Computed values

rhombohedral Al$_2$Fe$_3$Ge (space group R$\bar{3}$m, No. 166) | AM05+SOC (remark: not the ground state) | net spin moment: 0.7 Bohr magnetons per atom
monoclinic SbAlBr$_6$ (space group C2/m, No. 12) | PBEsol+D3 | calculated direct band gap: 2.854 eV